Calculated properties

## Co3As2O8 (space group P21/c)
hybrid DFT (HSE06) results
sizes of the largest moments within atomic spheres (Co): 2.62 μB

## MnNaCs2F6 (space group C2/m)
hybrid DFT (HSE06) results
sizes of the largest moments within atomic spheres (Mn): 3.31 μB

## Sr6FeIr2O12 (space group C2/m)
hybrid DFT (HSE06) results
sizes of the largest moments within atomic spheres (Fe): 3.97 μB
sizes of the largest moments within atomic spheres (Ir): 0.74 μB
sizes of the largest moments within atomic spheres (O): 0.23 μB

## MnCdRb2F6 (space group Fm-3m)
hybrid DFT (HSE06) results
sizes of the largest moments within atomic spheres (Mn): 4.26 μB